We ran HSE06 on a Ta-on-Hf substitution neighboring an Y-on-Hf substitution (Ta_Hf–Y_Hf) in ferroelectric orthorhombic hafnium dioxide (charge -1, spin 1/2, about C1 symmetry, nucleus: Hf with 7 O at 2.03 to 2.24 Å, 3.39 Å from the atom with the most spin) (remark: hardly checked against measurements for such a metal; the electron may be partly the host's own; the isotropic part lacks core polarization) and found that its isotropic component of the ¹⁷⁷Hf hyperfine tensor is 8.02 MHz and its ¹⁷⁷Hf anisotropic hyperfine parameter b (A∥ = a + 2b) is -0.29 MHz.
When Si on the Hf site neighboring H in an interstitial position (Si_Hf–H_i) in hafnon (hafnium orthosilicate) (charge 0, spin 1/2, about C1 symmetry, nucleus: Hf with 8 O at 2.07 to 2.27 Å, 6.97 Å from the atom with the most spin) is calculated with PBEsol on HSE06 geometries (remark: this charge is never the stable one; the isotropic part lacks core polarization), the isotropic component of the ¹⁷⁷Hf hyperfine tensor is 3.01 MHz and the ¹⁷⁷Hf anisotropic hyperfine parameter b (A∥ = a + 2b) is 0.17 MHz.